{"formula": "TiCu2", "sg": "Cmcm", "xc": "DFT (PBEsol)", "lattice parameter a [Å]": 7.857, "lattice parameter b [Å]": 4.510, "lattice constant c [Å]": 4.348, "mass per unit volume [g/cm^3]": 7.542, "average nearest-neighbour interatomic distance [Å]": 2.552}
{"formula": "BCl", "sg": "P4_2/nmc", "xc": "DD-RSH-CAM", "computed bandgap [eV]": 6.24}
{"formula": "MgHgTe2", "sg": "Pmn21", "case": "at 3 GPa", "xc": "r2SCAN meta-GGA", "V/N [A^3/atom]": 32.4}
{"formula": "HfTiSe4", "sg": "P2/m", "case": "at 2 GPa", "xc": "optB88-vdW", "V/N [A^3/atom]": 22.6}